We ran GGA-PBEsol on NaScHf2O6 (I-42m) and found that its formation energy per atom is -3.22 eV/atom.

When TlInSSe (R3m) is calculated with SevenNet-l3i5 (machine-learned potential) (remark: without LO-TO splitting), the maximum zone-center phonon frequency (no LO-TO splitting) is 211 cm^-1.

When 1T-HfSe2 (P-3m1) is calculated with PBE+D3(BJ), the length of lattice vector a is 3.716 Å, the c is 6.066 Å, the D_calc is 7.703 g/cm3, the mean nearest-neighbour (NN) spacing is 2.669 Å and the minimum pair distance r_min around Hf sites is 2.669 Å. As measured, HfSe2 (P-3m1) has a = 3.733, c = 6.146 Å (C6) and a density of 7.46 g/cm³.

We ran GGA-PBE on W2MoO9 (Cmmm) (+1.5% uniaxial strain along [001]) and found that its theoretical band gap Eg is 0.31 eV.